compound & case & functional & remark & Em (long-range, from the deepest site), q = +2 [eV] \\
\hline
V_O defect in amorphous InGaZnO4 with a low density of 5.24 g/cm³ & N = 168 atoms, sample 3 & r2SCAN meta-GGA & a learned potential made the glass; not checked against measurements; corrected for the glass's own relaxation & 1.60 \\